Crystal, Space group, System, Method, Remark, γ_surf [J/m²]
inverse spinel Zn2SnO4, Imma, (001) surface, r²SCAN, -, 1.39
ErCuSe2 (0001), P3m1, -, r²SCAN, may be polar, 0.54